First-principles data

formula, symmetry, case, method, remark, average electron effective mass [m₀]
trigonal BaSr2Ti3O9, P-3m1, +1% biaxial strain parallel to (0001), r²SCAN, doubtful: the result may have an error that comes from the set-up or the analysis, 0.62
orthorhombic Li2TaNbO6, Amm2, "+4.5% (100) biaxial strain, out-of-plane dimension fixed", GGA-PBE, doubtful, 3.06
monoclinic ZrWO5, Pm, "+2% (001) biaxial strain, out-of-plane dimension fixed", GLLB-SC, doubtful, 0.85
SnZnSi2O6, C2/c, +2.25% biaxial strain in the (100) plane, rSCAN, -, 1.11
hexagonal LiZnSb, P63mc, uniaxial strain ε = -2.4% along [010], AM05+U, -, 0.32
betaII-Li3VO4, -, under an applied pressure of 12 GPa, TASK, doubtful, 3.90
triclinic Ti2SiGeN4O2, P1, -1% biaxial strain parallel to (001), GGA-PBE, -, 2.94
MgGeO2, P4mm, -, rev-vdW-DF2, -, 0.71
trigonal GeSc4Te7, P-3m1, -, vdW-DF-cx, -, 0.64
orthorhombic Ga3AlSb4, Pmm2, uniaxial strain ε = +0.75% along [010], mBJ, -, 0.15
rhombohedral Li2ZrMoO6, R3, under an applied pressure of 5 GPa, GGA-PBEsol, doubtful, 1.43
orthorhombic MgZn3O4, Amm2, -, WC, -, 0.22
rhombohedral BaSnF6, R-3, -0.75% biaxial strain parallel to (0001), GGA-PBE, -, 0.64
tetragonal Sr2ZrTiO6, P4/mmm, under an applied pressure of 10 GPa, GGA-PBE, -, 0.59
tetragonal Ga2AlP3, I-4m2, -, GGA-PBEsol, doubtful, 0.36
orthorhombic GaAlP2, Pmc21, -, AM05, -, 0.31